Computed values

With ωB97M-V/C-PCM//B3LYP-D4, we obtain for the aqueous-phase hydrolysis of the Si-O linkage by H3O⁺ in the Si(OH)2F-OSiH3 cluster representing SiO2 (no further explicit waters, etchant at 1 mol/L, associative path) (remark: this method missed its lab check; with so few waters the separated reactants lie too high, so the etchant seems too reactive) a G(reactant complex) − G(separated reactants) at 25 °C of 1.8 kJ mol⁻¹, a free energy of TS1 (Si–O formation with H transfer) relative to the isolated reactants at 25 °C of 66.8 kJ mol⁻¹, a G(adduct intermediate) − G(separated reactants) at 25 °C of 35.8 kJ mol⁻¹, a Gibbs energy at 25 °C of the second transition state, where the silicon–oxygen bond breaks, referenced to infinitely separated reactants of 69.5 kJ mol⁻¹ and a relative free energy of the product complex (PC) at 25 °C, with the sum of the isolated reactants set to zero of 23.9 kJ mol⁻¹.
Calculations on an In atom (bonded to 6 O at 2.08 to 2.23 Å) in non-crystalline In-Ga oxide of metal composition In:Ga = 1:1 (quenched structure 1, no defects) with HSE06 on r2SCAN geometries (remark: such values missed their lab check, which had only other elements; a learned potential made the glass) yield a nuclear quadrupole interaction constant C_Q(¹¹⁵In) of -115 MHz.
Calculations on CF4 on clean NiSi(010) (Pnma setting, b the shortest axis) (non-dissociative adsorption, θ = 0.89 nm⁻²) with r2SCAN+rVV10 (remark: the thin slab distorts; the surface is metastable, as it has a lower form) yield a surface preparation energy (distortion to the adsorption geometry) of 0.00 eV, a ΔE_def of the adsorbate of 0.00 eV, an interaction energy of adsorbate and substrate frozen in their adsorbed geometries of -0.21 eV, a nonlocal dispersion contribution to the adsorption energy of -0.16 eV, a change in zero-point energy upon adsorption of 0.01 eV and an ω_max of the adsorbate (harmonic) of 1246 cm^-1.
With HISS, we obtain for one added water molecule (whole or as two hydroxyls) in amorphous In-Ga-Zn oxide (In:Ga:Zn = 2:1:3) (mean over sites beside voids) (remark: a learned potential made the glass; not checked against measurements, and a related check on crystals missed) a ΔE(molecule → 2 OH) of -0.99 eV.
Calculations on H-decorated In vacancy near the interface of amorphous HfO2 on amorphous In2O3 (a-In2O3 side of interface 1, d = 3.0 Å) with HSE06 (remark: one site in one model) yield a net spin moment of the cell at charge -1 of 1 μB, a distance from the H atom to its nearest bonded neighbor, O, in the -1 charge state of 0.986 Å, an IAO charge of the H atom, charge state -1 of 0.36 e and a Hirshfeld spin moment of the O atom carrying the most spin, charge state -1 of 0.63 μB.
With optB88-vdW//rev-vdW-DF2, we obtain for CCH2CHC* → CCHCHC* + H* on Ru(0001) (remark: not checked against measurements) a reaction energy at infinite separation of the adsorbed species of -0.33 eV.
Calculations on the Sn-O bond-breaking step in wet etching of SnO2 (modeled by the Sn(OH)3-OSn(OH)3 cluster) by liquid water (neat H₂O, hydrolytic route, 4 added explicit H₂O) with LC-ωPBE-D3(BJ)/SMD//B3LYP-D4 (remark: this method missed its lab check; the change with temperature is unreliable; the metal has fewer neighbors than in many solids, so may react far more easily than its film; the metal may hold too few waters; ωB97M-V's barriers on metals are below measured ones; forms with a further bridge, which can be much lower, were left out) yield a log₁₀(k_TST/s⁻¹) per bond (pure H₂O, 80 °C) of 6.1 and a log₁₀(k_TST/s⁻¹) per bond (pure H₂O, 160 °C) of 7.3.
Calculations on the complex of IrHCl2 with BH2Cl formed when IrCl3 and BH3 exchange ligands in the gas phase (triplet spin state) with ωB97X-D3(BJ) yield a Cl–B Mayer BO (additional inter-reactant bond) of 0.79, a Hirshfeld partial charge summed over the first reactant's atoms of 0.05 e and a fragment spin population of reactant 1 of 1.82.
With r2SCAN+rVV10, we obtain for the removal of one surface atom as NiO(g) on initially bare NiAl(110), after adsorbing 8.7 O per nm² (0.92 nm² cell) (remark: not checked against measurements; a rebuilt layer, which a real surface needn't reach; an upper bound; r2SCAN+rVV10's magnetism here may be an artefact) a removal energy of the most easily removed site found, with surface species providing any ligands of 7.73 eV.
With r2SCAN-D4//ωB97X-D3(BJ), we obtain for gaseous TiCl3(OtBu) (name: (tert-butoxo)trichlorotitanium) (remark: not checked against measurements; the ion is at best metastable) an adiabatic ionisation potential (AIP) of 9.69 eV.
Calculations on nitrogen incorporated in place of oxygen in an amorphous oxide of In, Ga and Zn in the atomic ratio 1:1:4 (O site with d(O–Ga) = 1.82 Å and d(O–Zn) = 1.89, 1.92 Å in the defect-free cell) with DD-PBE0 (remark: a learned potential made the glass; not checked against measurements, and a related check on crystals missed; a single hole may be bound too weakly; one site in one model) yield an E_CBM - E(+/0) of 2.17 eV, an E_CBM - E(0/-) of 0.24 eV, an E(+/0) - E_VBM of 1.15 eV and an E(0/-) - E_VBM of 3.08 eV.
Calculations on the reaction HfCl4 → HfCl3* + Cl* at a full inhibitor layer of butylphosphonic acid (bound by BuPO3H2 → PC4H10O3* + ½ H2; 5.4 per nm²) on W(110) (clean surface) (slab cell with a surface area of 1.48 nm²) with rev-vdW-DF2//r2SCAN+rVV10 (remark: not checked against measurements; the inhibitors move aside, over an unknown barrier; the top may be a constrained point on the way into the layer) yield a saddle-point energy relative to the isolated reactants of 1.59 eV and a shift of the transition-state energy by the inhibitor, inhibited less uninhibited surface, each at its best site of 4.21 eV.
With LAK on r2SCAN geometries, we obtain for an O atom (bonded to 2 In and 2 Ga; 3.50 Å from the defect) at an O vacancy (charge +2; the missing O was bonded to 3 In; nearest metals In at 2.3 Å, In at 2.5 Å, In at 2.7 Å, Ga at 3.2 Å and Ga at 3.6 Å) in a-InGaZnO4 at a low density of 4.75 g/cm³ (remark: such values missed their lab check; a learned potential made the glass) a ¹⁷O C_Q of 3.12 MHz.
With LDA on r2SCAN+rVV10 geometries, we obtain for a substrate-free ultrathin film of anatase-type TiO2 (parent space group I41/amd, (001) orientation, 6 cation layers) (2×2 lateral supercell (A = 57 Å²), top and bottom surfaces each carrying 6 HF) (remark: not checked against measurements) a γ_surf (mean of both faces, relative to the crystal and free HF at 0 K) of -1.51 J m-2 and an adsorption energy per HF relative to the bare film (negative if favorable) of -1.684 eV.
With ωB97M-V//ωB97X-D3(BJ), we obtain for CoI(CO)⁺ → CO⁺ + CoI (gas phase) (remark: not checked against measurements; a ground state's spin is unsure) a dissociation energy D_0 of 7.30 eV.
Calculations on the reaction Al* + 3 F* + 3 SiCl4(g) → Al vacancy + AlCl3(g) + 3 SiFCl3(g) at a top Al atom (originally bonded to 2 O and 2 F) on amorphous Al2O3 with 7.2 F per nm² (1.11 nm² cell) with RPBE//r2SCAN+rVV10 (remark: r2SCAN+rVV10 missed its lab check on which materials etch; one patch of a glass that a learned potential made; the surface is metastable, as it has a lower form) yield a net reaction energy per atom removed of 0.99 eV.